DFT results

When a (100) slab of orthorhombic CrIr₂Rh in Ama2, orthorhombic (film 8.5 angstroms in thickness) is calculated with PBEsol (remark: doubtful), the theoretical bandgap energy is 0.0 eV. We ran PBEsol on the (100) surface of CeCoGe3 in I4mm (8.5 Å film) and found that its average nearest-neighbor distance is 2.431 Å, its extent of the slab's atomic coordinates along the surface normal is 6.678 Å and its shortest interatomic distance is 2.226 Å. We ran HSE06 on a neutral In vacancy (site 1 of 2) in InAlN2 in Pmn21 (32-atom cell) and found that its theoretical maximum gap around the Fermi energy is 0.970 eV, its theoretical ε(lowest unoccupied) − ε(highest occupied) is 0.970 eV, its net magnetic moment of the simulation cell (spin only) is 3 Bohr magnetons and its maximum spin magnetic moment on a single atom is 0.561 Bohr magnetons. In the lab, Al0.5In0.5N (alloy, wurtzite, P63mc) shows an optical gap of 2.56 eV (film, sputtered on sapphire, degenerate n-type 10^20-10^21 cm-3, Burstein-Moss shifted). When a neutral Fe vacancy (V_Fe) in trigonal Ba₃SrFe₂O₉ in P3̄m1, trigonal (supercell of 45 atoms) is calculated with r2SCAN (remark: not the ground state), the net magnetic moment of the simulation cell (spin only) is 20 Bohr magnetons and the maximum spin magnetic moment on a single atom is 2.422 Bohr magnetons. When the (010) surface of BaCo2Ga5 in Immm (17.2 Å film) is calculated with HSE06 (remark: doubtful: it includes the strain energy of another functional's geometry), the surface energy σ is 1.0 J m⁻². When Al at the Ga position (Al_Ga) (site 1 of 2) in rhombohedral In₂GaAs₃ in R3, rhombohedral (1/4 substitution) is calculated with r2SCAN, the a-axis lattice constant is 7.279 Å, the c is 20.77 Å, the mean dopant–neighbour distance over the 4 closest atoms is 2.491 Å and the ΔV/V (per-atom volumes) is -0.032 %. We ran r2SCAN on a (101̄0) slab of rhombohedral MgPb₃S₄ in R3̄m, rhombohedral (film 3.5 angstroms in thickness) and found that its average nearest-neighbor distance is 2.560 Å, its extent of the slab's atomic coordinates along the surface normal is 3.516 Å and its shortest interatomic distance is 2.280 Å. We ran r2SCAN on triclinic Y₆SnP₂S₃ in P1̄, triclinic and found that its D(E) averaged from about 0.4 eV below to about 0.4 eV above E_F is 0.290 states/eV per atom.